{"compound": "monocation [Cu(C6H5N3)2(H2O)]⁺ in water solution", "system": "T-shaped, singlet, ligand bound by 2 ring N, protonated at ring N ×2; ligand, in any protonation state: benzotriazole", "method": "ωB97M-V/SMD//B3LYP-D4 with no outer waters", "HOMO level [eV]": -9.044, "E(LUMO) (may correspond to a diffuse state) [eV]": 0.168, "ΔG_solv (implicit solvent) [kJ mol⁻¹]": -215.4, "dipole moment relative to the centre of mass [D]": 2.45}
{"compound": "aqueous-phase [Zr(C6H10NO4)(OH)(H2O)2]", "system": "capped octahedral, singlet, ligand bound by 2 alcohol O, 1 amine N and 1 carboxyl O; ligand, in any protonation state: bicinate", "method": "ωB97M-V/SMD//B3LYP-D4 with no outer waters", "HOMO level [eV]": -9.760, "E(LUMO) (may correspond to a diffuse state) [eV]": 0.673, "ΔG_solv (implicit solvent) [kJ mol⁻¹]": -162.5, "magnitude of the dipole moment [D]": 12.05}
{"compound": "[Co(C10H12N2O8)]⁻ dissolved in water", "system": "octahedral, singlet, ligand bound by 2 amine N and 4 carboxyl O; ligand, in any protonation state: ethylenediaminetetraacetate", "method": "ωB97M-V/SMD//B3LYP-D4 with no outer waters", "HOMO level [eV]": -10.208, "E(LUMO) (may correspond to a diffuse state) [eV]": 0.334, "ΔG_solv (implicit solvent) [kJ mol⁻¹]": -351.2, "dipole moment relative to the centre of mass [D]": 21.99}
{"compound": "aqueous-phase [Ce(C4H4O6)(OH)(H2O)5]", "system": "distorted pentagonal bipyramidal, doublet, ligand bound by 1 carboxyl O, protonated at alcohol O ×2; ligand, in any protonation state: L-tartrate", "method": "ωB97M-V/SMD//B3LYP-D4 with no outer waters", "HOMO level [eV]": -8.441, "E(LUMO) (may correspond to a diffuse state) [eV]": 0.424, "ΔG_solv (implicit solvent) [kJ mol⁻¹]": -325.3, "magnitude of the dipole moment [D]": 22.56}
{"compound": "aqueous-phase [Co(C2O4)(OH)(H2O)3]", "system": "octahedral, singlet, ligand bound by 2 carboxyl O; ligand, in any protonation state: oxalate", "method": "ωB97M-V/SMD//B3LYP-D4 with no outer waters", "HOMO level [eV]": -10.141, "E(LUMO) (may correspond to a diffuse state) [eV]": 0.011, "ΔG_solv (implicit solvent) [kJ mol⁻¹]": -219.8, "magnitude of the dipole moment [D]": 18.19}